r2SCAN predicts that ZnCdI4 (space group I41cd, no. 110) has a shear modulus of 4 GPa and a Young's modulus of 10 GPa.
r²SCAN, harmonic predicts that Mn5Cu2LiTe8 (space group P-4m2, no. 115) has a lowest optical phonon at Γ (negative if imaginary) by r2SCAN of 35 cm⁻¹, a highest phonon at Γ without the LO shift by r2SCAN of 307 cm⁻¹, a lowest phonon among the waves that double the cell (negative if imaginary) by r2SCAN of 17 cm⁻¹, a most imaginary phonon (negative, or 0 if there is none) by r2SCAN of 0 cm⁻¹, a top of the phonon spectrum by r2SCAN of 308 cm⁻¹ and a mean phonon frequency by r2SCAN of 130 cm⁻¹.